DFT results

Compound; Functional; Remark; E_segr vs the solute in its ground-state site in bulk Ir (<0 = bound) [eV]
O diffusion in the Σ9 symmetric tilt grain boundary of fcc Ir with (221) boundary plane and [1-10] tilt axis; DFT (r2SCAN); this method missed its lab check; -0.85